{"formula": "Ga7N3As4", "sg": "R3, #146", "case": "substitutional P impurity at the N site, 1/6 substitution", "xc": "r2SCAN meta-GGA", "substitution energy [eV]": -0.4}